Computed values

compound  symmetry  case  method  remark  principal ²⁹Si hyperfine value (smallest in size) [MHz]  principal ²⁹Si hyperfine value (middle in size) [MHz]  principal ²⁹Si hyperfine value (largest in size) [MHz]
diamond cubic silicon  Fd-3m  V_Si–Sb_Si, charge -2, spin 1/2, about D3d symmetry, nucleus: Si with 4 Si at 2.36 to 2.37 Å, 6.06 Å from the atom with the most spin, mean of 6 alike  HSE06 hybrid DFT  probably depends on the cell's size; sensitive to the k-mesh; the isotropic part lacks core polarization  -6.81  -6.83  -9.42